Calculated properties

Compound  Symmetry  Method  Lattice parameter along the a axis [angstrom]  Unit cell dimension c [angstrom]  ρ [g/cm³]  ⟨dNN⟩ [angstrom]
Li2SrSe2  P-3m1  r2SCAN meta-GGA  4.328  7.154  3.712  2.677